First-principles data

- BaLa2FeS5 (I4/mcm): r²SCAN bulk modulus B_0 62 GPa
- Cs₂AgTaS₄ (Fddd, no. 70): r2SCAN+rVV10 bulk modulus B_0 19 GPa
- Hf4CoNiAs2 (Pm): r²SCAN bulk modulus B_0 156 GPa
- Li₂₃Sr₆ (Fm3̄m, no. 225): r²SCAN bulk modulus B_0 13 GPa
- LaPdAg₄ (F4̄3m, no. 216): r²SCAN bulk modulus B_0 94 GPa
- MgIn2TiO6 (R3): r²SCAN bulk modulus B_0 164 GPa
- Sr₂Pd₆Ge (C2/m, no. 12): r²SCAN bulk modulus B_0 101 GPa
- YZn₄ (I4/mmm, no. 139): r²SCAN bulk modulus B_0 86 GPa